DFT results

Within r²SCAN, ordered Au2As0.5P2.5 (No. 8) is found to have a mixing energy relative to Au2P3 and Au2As3 in the C2/m structure of -11.19 meV/atom.